Within rSCAN, Ca2HfSnO6 [P4/mmm] is found to have a theoretical E_gap of 3.67 eV.
Within MS2, InGa3Al2P6 [#115] is found to have a theoretical E_gap of 1.75 eV.
ordered In0.25Ga0.75Te0.5Se0.5 [#156] (-2.4% (0001) biaxial strain, out-of-plane dimension fixed) was studied in r2SCAN+D4, where its theoretical E_gap equals 0.80 eV.
CoNi2 [#225] was studied in optB88-vdW, where its theoretical E_gap equals 0.00 eV.
Within RPBE, a two-dimensional (2D) nanosheet of Ga2Se2Te is found to have a theoretical E_gap of 0.00 eV.
Within TPSS, hcp iridium [#194] (at 5 GPa) is found to have a theoretical E_gap of 0.00 eV. In the lab, Ir (phase not stated) at ambient pressure shows a band gap of 0 eV (metallic, no gap).
YAlO3 (yttrium orthoaluminate) [#74] (at 9 GPa) was studied in PBE0@PBE, where its theoretical E_gap equals 7.07 eV.
Within DFT-LDA, TiGeSi [Fdd2] (+2.4% shear strain between [100] and [001]) is found to have a theoretical E_gap of 0.00 eV.